{"compound": "HfNi2", "space_group": "Fd-3m", "system": "on the lattice of YNi2", "method": "r²SCAN", "magnetic moment per atom [μ_B/atom]": 0.0}